Computed values

hydroxyl-covered (0001) face of hexagonal La2O3 with an areal density of 10.0 OH nm⁻², reaction O-H* + Zr(NMe2)4 → O-Zr(NMe2)3* + HNMe2 (first ligand exchange), 1.20 nm² cell by ωB97M-V//r2SCAN+rVV10 (remark: not checked against measurements; includes a rearrangement after desorption) → desorption energy E_des (gaseous product) -0.21 eV
α-cristobalite SiO2(101) surface with 4.9 NH2 groups per nm², etch step (*O)3Si(NH2) + HF(g) + HF(g) → (*O)2SiF(NH2) + *OH + HF(g) (HF breaking the Si-O back bond, with a second HF as the proton's relay), 1.63 nm² cell by r2SCAN+rVV10 (remark: not checked against measurements; a better way to the gas may need less; the surface is metastable, as it has a lower form) → desorption energy E_des of the volatile product 0.65 eV
Si(111) surface with each topmost Si atom bonded to one H atom, etch step (*Si)2SiI2 → the surface without it + SiI2(g) (SiI2 leaving; once the site has reacted with 1 HI), 1.15 nm² cell by rev-vdW-DF2//r2SCAN+rVV10 (remark: r2SCAN+rVV10 missed its lab check on desorption; the product is barely a minimum) → desorption energy E_des of the volatile product 0.59 eV
hydroxylated bixbyite Y2O3(111), with 3.1 bridging OH per nm², reaction O-H* + O-Y(C5H5)2* → (O)2Y(C5H5)* + CpH (later ligand exchange; following O-H* + YCp3 → O-Y(C5H5)2* + CpH; the grafted Y is bonded to one O and one OH of the surface), 1.94 nm² cell by rev-vdW-DF2//r2SCAN+rVV10 (remark: not checked against measurements; includes a rearrangement after desorption) → desorption energy E_des (gaseous product) -0.19 eV
bare monoclinic ZrO2(001), etch step *OH + *OH → *O + H2O(g) (H2O forming from OH and a neighbouring OH; once the site has reacted with 2 HF), 1.07 nm² cell by HSE06-D3(BJ)//r2SCAN+rVV10 (remark: not checked against measurements; a better way to the gas may need less; the surface is metastable, as it has a lower form) → desorption energy E_des of the volatile product 1.38 eV
otherwise clean c(4×4)α-reconstructed GaAs(001), reaction AsH3(g) + Cl* → AsH2* + HCl(g) (exchange with a surface group; the molecule's H atom bonds to the surface group's Cl atom, and the rest of the molecule stays on the surface) at a surface Ga atom, a neighbouring As bears H, the dimer is the middle one of its block, 1.28 nm² cell by rev-vdW-DF2//r2SCAN+rVV10 (remark: not checked against measurements; includes a rearrangement after desorption) → desorption energy E_des (gaseous product) -0.17 eV
bare anatase TiO2(101) slab, etch step *OH + *OH → *O + H2O(g) (H2O forming from OH and a neighbouring OH; once the site has reacted with 2 HBr), 1.16 nm² cell by r2SCAN+rVV10 (remark: not checked against measurements; includes a rearrangement after desorption) → desorption energy E_des of the volatile product 0.82 eV
unmodified (-111) face of monoclinic-phase HfO2, etch step *OH + *OH → *O + H2O(g) (H2O forming from OH and a neighbouring OH; once the site has reacted with 2 HF), 1.31 nm² cell by rev-vdW-DF2//r2SCAN+rVV10 (remark: not checked against measurements; a better way to the gas may need less; other bonds change too; the reference surface relaxed to a lower form) → desorption energy of the product molecule 1.75 eV
a-Si3N4 with 4.3 NH2/nm² and 4.3 NH/nm², etch step (*N)2(*NH)Si(NH2) + HF(g) + NH3(g) → (*N)(*NH)SiF(NH2) + *NH + NH3(g) (HF breaking the Si-N back bond (to *N), with NH3 as the proton's relay), at the Si that starts bonded to N at 1.71, N at 1.71, N at 1.81 and N at 1.85 Å, whose 1.81 Å bond breaks, 1.16 nm² cell by r2SCAN+rVV10 (remark: not checked against measurements; a better way to the gas may need less; its edge-sharing tetrahedra may be unusually reactive; one patch of a glass that a learned potential made; one site of one small amorphous model; the surface is metastable, as it has a lower form) → desorption energy E_des of the volatile product 0.57 eV
Ge(100)(2×1)-F, one F atop each dimer atom, etch step (*Ge)GeF3 + Br(g) → *Ge• + GeBrF3(g) (Br• breaking the last Ge-Ge back bond; once the site has reacted with 2 F2), 1.28 nm² cell by RPBE//r2SCAN+rVV10 (remark: not checked against measurements; other bonds change too) → desorption energy of the product molecule -0.44 eV
(10-14)-oriented MgCl2 surface, ligand transfer Cl* + Si(CH3)3(NMe2) → NMe2* + SiCl(CH3)3, which hands NMe2 to a top Mg atom (originally bonded to 5 Cl), 1.56 nm² cell by r2SCAN+rVV10 (remark: not checked against measurements; includes a rearrangement after desorption) → desorption energy of the product molecule -0.68 eV